With DFT (r2SCAN), we obtain for V2CrRu in P4/mmm (remark: metallic, and in good metals electrons carry most of the heat) a K/μ of 1.55, a P-wave velocity V_P of 6.20 km/s, a transverse speed of sound of 3.66 km/s, an average acoustic velocity of 4.05 km/s, a Θ_D of 514 K and a κ_ph,min of 1.4 W/m·K. Calculations on K2CuF4 in Cmce with r²SCAN with spin–orbit coupling yield an orbital contribution to the Cu magnetic moment with spins oriented along the a axis of 0.037 μB and a Cu orbital moment for magnetization along the c axis of 0.061 μB. With DFT (r2SCAN), we obtain for IrTaSi in P2_1/m, No. 11 an enthalpy of formation of -0.83 eV atom⁻¹. Calculations on InBaCl3 in P2_1/m, No. 11 with r²SCAN+rVV10 yield a volume per atom of 31.6 Å3/atom. Calculations on ThAu2Tl2Te4 in C2/m, No. 12 with r²SCAN+rVV10 shifted to the HSE06 gap yield a computed onset–gap separation (E_onset − E_gap) of 0.37 eV, an E_onset (direct absorption, α = 10/μm) of 1.92 eV, an α_dir(589 nm) of 16 per μm and a η_max of an ideal 0.5 μm thick solar cell (direct transitions only) of 20.8 %. With DFT (r2SCAN), we obtain for WNiP in P-62m (remark: metallic, and in good metals electrons carry most of the heat) an electronic thermal conductivity LσT at 300 K (Wiedemann–Franz) of 7.1 W/m·K, a K/μ of 2.95, a P-wave velocity V_P of 5.63 km/s, a transverse speed of sound of 2.72 km/s, an average acoustic velocity of 3.06 km/s, a Θ_D of 396 K and a κ_ph,min of 1.2 W/m·K. Calculations on Au8Cu4Y in I4/mmm, No. 139 with DFT (r2SCAN) yield an enthalpy of formation of -0.28 eV atom⁻¹. With r²SCAN+U+rVV10, we obtain for InMnCsCl4 in P2_1/m, No. 11 a m*_h,a of 0.61 m0, an effective hole mass along the ab-plane normal of 7.1 m0 and a hole effective mass along the b axis of 24 m0.